* amorphous InGaZnO4 (cooled at 3 K/ps), O atom (bonded to 1 Ga and 2 Zn; 3.66 Å from the defect) at an O vacancy (charge +2; the missing O was bonded to 1 In, 1 Ga and 2 Zn; nearest metals Ga at 1.9 Å, In at 2.1 Å, Zn at 2.5 Å, Zn at 2.5 Å and In at 3.7 Å): DFT-r2SCAN (remark: such values missed their lab check; a learned potential made the glass) ¹⁷O quadrupolar coupling constant C_Q 5.22 MHz, asymmetry parameter η of the electric field gradient tensor 0.42
* gas-phase reaction WO2H2 → WO2H + H: a collision-limit estimate on r2SCAN-D4//PBE0-D3(BJ) (remark: not checked against measurements) log10 of the upper limit to the high-pressure-limit rate constant (s⁻¹) at 200 °C -19.6, log10 of the upper limit to the high-pressure-limit rate constant (s⁻¹) at 300 °C -13.2, log10 of the upper limit to the high-pressure-limit rate constant (s⁻¹) at 400 °C -8.7
* one Ar atom on free-standing monolayer h-BN with a four-atom hole (one N and its three neighbours) whose 6 rim atoms are replaced by O: transition-state theory on HSE06-D3(BJ) on r2SCAN+rVV10 geometries (remark: not checked against measurements; rough, by a factor of ten or more; no tunnelling) decadic logarithm of the sheet penetration rate (s⁻¹ per opening, from free gas at 1 bar, 25 °C) -17.9, decadic logarithm of the sheet penetration rate (s⁻¹ per opening, from free gas at 1 bar, 400 °C) -4.6
* reaction (Cp)* → CHCHCHCHCH* on Si-terminated PtSi(011) (axes b < a < c): optB88-vdW//rev-vdW-DF2 (remark: not checked against measurements) reaction energy with each species adsorbed separately 0.15 eV
* alpha-quartz SiO2 (space group P3221), B_Si–S_O pair, charge -1, C1 symmetry, atom: the defect's B, with 3 O and 1 S as neighbours: DFT-r2SCAN Einstein frequency along the stiffest axis (all other atoms fixed) 895 cm^-1, Einstein-oscillator wavenumber ν̃_E for one atom vibrating along its second-stiffest axis in an otherwise rigid lattice 878 cm^-1, single-atom vibrational frequency in the softest direction with all other atoms frozen 630 cm^-1
* reaction Al(acac)Cl* → Al(acac)* + Cl* on Al-terminated RuAl(100), acac: acetylacetonate: optB88-vdW//rev-vdW-DF2 (remark: the same calculation in rev-vdW-DF2 missed its lab check; the saddle has no imaginary mode on a rigid slab) intrinsic activation energy of the surface step, from the adsorbed reactant 0.72 eV
* cubic In2O3 (space group Ia-3) in which Ge replaces 3.12% of the In atoms (9.5×10²⁰ cm⁻³), charge-neutral periodic doping, site bonded to 6 oxygen atoms, cell fixed to the undoped r2SCAN lattice, dopant site symmetry -3, no spin-orbit interaction: LAK on r2SCAN geometries (remark: not checked against measurements; another form is close in energy, and other methods may prefer it) Fermi level position above the CBM 1.169 eV
* solid Sr(C5Me5)2(thf)2, C2/c phase, molecular solid, 4 formula units in each primitive cell: rev-vdW-DF2 (remark: this method missed its lab check on differences between like compounds; this functional's sublimation energies depend on the pseudopotentials) E_sub (no ZPE or thermal corrections) 180.1 kJ/mol, sublimation enthalpy at 298 K from the static energy with a −2RT correction 175.2 kJ/mol, E_coh (relative to isolated molecules at the in-crystal geometry) 194.4 kJ/mol, monomer relaxation energy E(optimized) − E(crystal geometry) -14.3 kJ/mol
* Cl detachment step Al(CH3CH(CH2)CH3)2Cl(ad) → Al(CH3CH(CH2)CH3)2(ad) + Cl(ad) on the Al-terminated theta-CuAl2(001) slab: harmonic transition-state theory on r2SCAN+rVV10//rev-vdW-DF2 (remark: the same calculation in rev-vdW-DF2 missed its lab check on barriers) 200 °C forward rate constant, log10(k/s⁻¹) 8.1, 300 °C forward rate constant, log10(k/s⁻¹) 8.9, 400 °C forward rate constant, log10(k/s⁻¹) 9.5, common logarithm of the rate constant of the back reaction in s⁻¹ per site, at 300 °C and unit coverages 11.7, log10 of the fraction of gas-phase collisions with the surface that lead to reaction at 300 °C 0.0
* Si3Ge (P-4m2) with P on 12.5% of the Ge sites (1.5×10²¹ cm⁻³), ordered alloy, periodic array of neutral dopants, at the undoped r2SCAN lattice, no spin-orbit coupling: LAK on r2SCAN geometries (remark: not checked against measurements) relative band velocity at EF (doped/undoped, with the dopant-array band-folding correction) 0.98, Bloch character of the unfolded band at the Fermi energy 94 %, site-projected band weight on P (Fermi surface) 8.4 %, host band weight on the substitution site before doping (at the Fermi surface) 4.4 %
* CH(ad) + O(ad) → C(ad) + OH(ad) on (211)-oriented Ir: r2SCAN+rVV10//rev-vdW-DF2 (remark: the same calculation in rev-vdW-DF2 missed its lab check) reaction barrier referenced to the separately adsorbed reactants 1.31 eV
* interstitial F in amorphous In-Ga-O with an In/Ga atomic ratio of 1/5, EF at the CBM, referenced to ½F2: DD-PBE0 (remark: a learned potential made the glass; not checked against measurements) site-to-site variation (standard deviation) of ΔHf for the defect with charge -1 0.25 eV